DFT results

crystal & space group & case & theory & remark & formation energy [eV] \\
\hline
yttrium ruthenium gallium germanide Y$_{3}$RuGa$_{3}$Ge$_{2}$ & P31m, trigonal & neutral Ga$_{Ge}$, 27-atom cell, from the pure elements & PET-OMAD-S (machine-learned potential) & - & 0.42 \\
RuPdGa$_{2}$ intermetallic & Fm-3m, cubic & neutral Ga$_{Ru}$, 32-atom cell, from the pure elements & MS0 & doubtful: it includes the strain energy of another functional's geometry & 1.42 \\